First-principles data

r2SCAN+SOC predicts that SrYScTe₄ (P2/m, monoclinic) (remark: The undoped crystal's own electrons and holes change the coefficient by 10 μV/K or more up to 10¹⁸ per cm³ at 600 K and up to 10¹⁹ at 900 K, and the second set's often at heavier doping and lower temperature too. Those values hang on the gap, and on giving electrons and holes the same relaxation time. r2SCAN usually makes a gap too narrow. HSE06 gives these bands a gap of 0.73 eV) has a σ/τ (undoped, best-conducting axis, 300 K) of 0.0011 ×10¹⁸ per Ω m s, a σ/τ (undoped, best-conducting axis, 600 K) of 0.13 ×10¹⁸ per Ω m s, a σ/τ (undoped, best-conducting axis, 900 K) of 0.84 ×10¹⁸ per Ω m s, an undoped electrical conductivity over relaxation time along the second principal axis at room temperature of 0.00090 ×10¹⁸ per Ω m s, an undoped electrical conductivity over relaxation time along the second principal axis at 600 K of 0.10 ×10¹⁸ per Ω m s and an undoped electrical conductivity over relaxation time along the second principal axis at 900 K of 0.66 ×10¹⁸ per Ω m s.

r2SCAN+SOC gives SrSi₇P₁₀ (P1, triclinic) (remark: The undoped crystal's own electrons and holes change the coefficient by 10 μV/K or more up to 10¹⁹ per cm³ at 900 K, and the second set's often at heavier doping and lower temperature too. Those values hang on the gap, and on giving electrons and holes the same relaxation time. r2SCAN usually makes a gap too narrow. HSE06 gives these bands a gap of 1.36 eV) an intrinsic σ/τ at 600 K of 0.00055 ×10¹⁸ per Ω m s and an intrinsic σ/τ at 900 K of 0.025 ×10¹⁸ per Ω m s.

r2SCAN+SOC predicts that Cu₂CdGeS₄ (I-42m, tetragonal) (remark: The undoped crystal's own electrons and holes change the coefficient by 10 μV/K or more up to 10¹⁹ per cm³ at 900 K, and the second set's often at heavier doping and lower temperature too. Those values hang on the gap, and on giving electrons and holes the same relaxation time. r2SCAN usually makes a gap too narrow. HSE06 gives these bands a gap of 1.60 eV) has an intrinsic σ/τ along the a axis at 600 K of 0.0040 ×10¹⁸ per Ω m s, an intrinsic σ/τ along the a axis at 900 K of 0.085 ×10¹⁸ per Ω m s, a ratio of c-axis electrical conductivity to relaxation time at 600 K without doping of 0.0045 ×10¹⁸ per Ω m s and a ratio of c-axis electrical conductivity to relaxation time at 900 K without doping of 0.093 ×10¹⁸ per Ω m s.

HSE06+SOC predicts that AgInTeS (Cc, monoclinic) has a σ/τ (undoped, best-conducting axis, 600 K) of 8.6e-05 ×10¹⁸ per Ω m s, a σ/τ (undoped, best-conducting axis, 900 K) of 0.0061 ×10¹⁸ per Ω m s, an undoped electrical conductivity over relaxation time along the second principal axis at 600 K of 6.9e-05 ×10¹⁸ per Ω m s, an undoped electrical conductivity over relaxation time along the second principal axis at 900 K of 0.0050 ×10¹⁸ per Ω m s, an undoped σ/τ along the least conducting axis at 600 K of 6.6e-05 ×10¹⁸ per Ω m s and an undoped σ/τ along the least conducting axis at 900 K of 0.0048 ×10¹⁸ per Ω m s.

HSE06+SOC gives SrWN₃ (P1, triclinic) a σ/τ (undoped, best-conducting axis, 900 K) of 0.00021 ×10¹⁸ per Ω m s, an undoped electrical conductivity over relaxation time along the second principal axis at 900 K of 7.9e-05 ×10¹⁸ per Ω m s and an undoped σ/τ along the least conducting axis at 900 K of 6e-06 ×10¹⁸ per Ω m s.

r2SCAN+SOC predicts that As2P (C2/m) (remark: The undoped crystal's own electrons and holes change the coefficient by 10 μV/K or more up to 10¹⁸ per cm³ at 900 K, and the second set's often at heavier doping and lower temperature too. Those values hang on the gap, and on giving electrons and holes the same relaxation time. r2SCAN usually makes a gap too narrow. HSE06 gives these bands a gap of 1.47 eV) has an intrinsic σ/τ at 600 K of 0.00016 ×10¹⁸ per Ω m s and an intrinsic σ/τ at 900 K of 0.013 ×10¹⁸ per Ω m s.

r2SCAN+SOC gives Zn₃Al₂Te₆ (R3, rhombohedral) an intrinsic σ/τ along the a axis at 900 K of 0.00012 ×10¹⁸ per Ω m s and a ratio of c-axis electrical conductivity to relaxation time at 900 K without doping of 0.00010 ×10¹⁸ per Ω m s.

r2SCAN+SOC predicts that Al₂MoO₆ (P4₂/mnm, tetragonal) (remark: The undoped crystal's own electrons and holes change the coefficient by 10 μV/K or more up to 10¹⁸ per cm³ at 900 K, and the second set's often at heavier doping and lower temperature too. Those values hang on the gap, and on giving electrons and holes the same relaxation time. r2SCAN usually makes a gap too narrow. HSE06 gives these bands a gap of 2.21 eV) has an intrinsic σ/τ at 600 K of 3.9e-05 ×10¹⁸ per Ω m s and an intrinsic σ/τ at 900 K of 0.0036 ×10¹⁸ per Ω m s.